Calculated properties

DFT-r2SCAN run on Re migration along the Σ5 (210)[001] symmetric tilt grain boundary in fcc Rh (remark: this method missed its lab check) finished: migration barrier of the pair of substitutional Re and a vacancy on Rh sites (along [001]) = 1.57 eV, migration barrier of the pair of substitutional Re and a vacancy on Rh sites (along [1-20]) = 1.65 eV, migration barrier of the Re interstitial or interstitialcy (along [001]) = 1.03 eV, migration barrier of the Re interstitial or interstitialcy (along [1-20]) = 1.41 eV